Computed values

We ran DFT (PBEsol) on the (110) surface of intermetallic NbMo8 (space group I4/mmm, No. 139) (13.3 Å film) and found that its work function is 4.62 eV.
When the (11-20) surface of LaInAl (space group P-6m2) (11.9 Å film) is calculated with AM05, the work function is 3.50 eV.
We ran DFT (r2SCAN) on the (100) surface of intermetallic MgPtGa3 (space group I4mm, No. 107) (3.8 Å film) (remark: doubtful) and found that its work function is 3.70 eV.
When the (110) surface of intermetallic W5RuPt4 (space group P4/mmm, No. 123) (7.7 Å film) is calculated with DFT (r2SCAN), the work function is 4.75 eV.
We ran DFT (PBEsol) on the (100) surface of NbWMo2 (space group Immm) (6.3 Å film) and found that its work function is 4.12 eV.
We ran HSE03 on a nanosheet of Nb2NiS4Se2 (space group C2/m, No. 12) (1 layer) and found that its work function is 5.55 eV.
When the (100) surface of Ag2Zn8Ga (space group C2/m) (20.1 Å film) is calculated with r2SCAN+D3(BJ)-ATM, the work function is 4.21 eV.
We ran DFT (PBEsol) on a (110) film of YScPd2 (about 7 Å thick, with Pt for the outermost Pd) and found that its work function is 3.49 eV.
We ran HSEsol on the (100) surface of platinum copper germanide Pt2Cu5Ge (space group Pbam, No. 55) (10.5 Å film) and found that its work function is 4.73 eV.
When a tellurium-for-selenium substitution (2-fold site) in a sheet of SnWS2Se2 (12.5% Te) is calculated with DFT (LDA) (remark: doubtful), the work function is 5.87 eV.
We ran DFT (r2SCAN) on the (10-10) surface of intermetallic Y2ScGa6 (space group P6/mmm, No. 191) (6.3 Å film) and found that its work function is 4.36 eV.
We ran DFT (LDA) on the (100) surface of intermetallic ZrTi2In5 (space group I4/mmm, No. 139) (6.4 Å film) and found that its work function is 4.36 eV.
We ran WC on the (110) surface of intermetallic Mg2ZrTi (space group P4mm, No. 99) (4.2 Å film) and found that its work function is 3.50 eV.
When the (100) surface of intermetallic V2Pd (space group P4/nmm, No. 129) (4.4 Å film) is calculated with DFT (r2SCAN), the work function is 4.05 eV.
We ran r2SCAN+rVV10 on the (11-20) surface of intermetallic Hf2NiCu3Al2 (space group P3m1, No. 156) (8.3 Å film) and found that its work function is 4.65 eV.
When a thin (001)-oriented layer of intermetallic Au4Cu2Zn3 (about 12 Å thick (on the ordered crystal's own axes), with Cd for the outermost Au) is calculated with HISS, the work function is 4.14 eV.
When a thin (100)-oriented layer of intermetallic PdAuAg (about 9 Å thick (on the ordered crystal's own axes), with Mg for the outermost Ag) is calculated with DFT (PBEsol), the work function is 4.57 eV.
We ran MS-PBEl on the (010) surface of intermetallic InSn3Bi (space group P21/m, No. 11) (8.0 Å film) (remark: doubtful: the cells may differ in a second way, such as a distortion that only some of them made, so their differences needn't come from the stated change) and found that its work function is 4.03 eV.
We ran DFT (PBEsol) on the (100) surface of yttrium nickel phosphide YNiP2 (space group I-4m2, No. 119) (5.7 Å film) and found that its work function is 3.94 eV.
When the (100) surface of intermetallic LaPtGa2 (space group Cmcm, No. 63) (8.7 Å film) is calculated with r2SCAN+SOC, the work function is 3.58 eV.
When the (100) surface of intermetallic LaIrSn3 (space group I4mm, No. 107) (7.1 Å film) is calculated with r2SCAN+SOC, the work function is 4.16 eV.
When the (100) surface of plutonium palladium silicide PuPd2Si2 (space group I4/mmm, No. 139) (8.1 Å film) is calculated with DFT (PBEsol) (remark: not the ground state), the work function is 4.08 eV.
We ran DFT (r2SCAN) on the (10-10) surface of intermetallic Hf3Au2CuAl3 (space group P-62m, No. 189) (5.8 Å film) and found that its work function is 3.95 eV.
When the (10-10) surface of Zr3Ir2PdAl3 (space group P-62m) (18.5 Å film) is calculated with optB88-vdW, the work function is 3.67 eV.
When the (100) surface of titanium chromium nitride TiCrN (space group P4/nmm, No. 129) (7.3 Å film) is calculated with DFT (r2SCAN) (remark: doubtful), the work function is 3.66 eV.
When the (11-20) surface of La2RhAs2 (space group P63/mmc) (8.5 Å film) is calculated with DFT (PBEsol), the work function is 3.65 eV.
When the (110) surface of intermetallic HfNbMn2 (space group Fm-3m, No. 225) (6.5 Å film) is calculated with DFT (r2SCAN) (remark: doubtful), the work function is 4.38 eV.
When the (010) surface of Ag2CuAl2 (space group Imm2) (7.5 Å film) is calculated with SCAN+rVV10, the work function is 4.33 eV.
We ran DFT (r2SCAN) on the (100) surface of V3W2Mo3 (space group Immm) (4.6 Å film) and found that its work function is 4.13 eV.
We ran HSEsol+SOC on the (100) surface of RuN2 (space group Pnnm) (10.2 Å film) and found that its work function is 4.51 eV.
We ran hybrid DFT (HSE06) on the (100) surface of AuAg2Sn (space group I-4m2) (6.5 Å film) and found that its work function is 4.25 eV.
When the (10-11) surface of Ga2Al3 (space group R-3m) (7.5 Å film) is calculated with r2SCAN+SOC, the work function is 4.28 eV.